First-principles data

[DFT-PBE] cubic TiMn₂ intermetallic (Fd-3m): calculated E_gap = 0.00 eV
[DFT-PBE] KLi3PbO4 (P-1): calculated E_gap = 1.54 eV
[r²SCAN+rVV10] hexagonal rubidium cadmium antimonide RbCdSb (P6₃/mmc): magnetization M = 0.00 μ_B/atom
[r²SCAN+U] monoclinic chromium fluoride CrF₂ (P2₁/c): largest local moment = 3.12 μ_B, saturation magnetisation μ_0M_s = 1.19 T, energy of the lowest non-ferromagnetic order relative to the ferromagnetic state = 2.3 meV per magnetic atom [experimental value: ordered moment 3.96 μB (for Cr, 4.2 K)]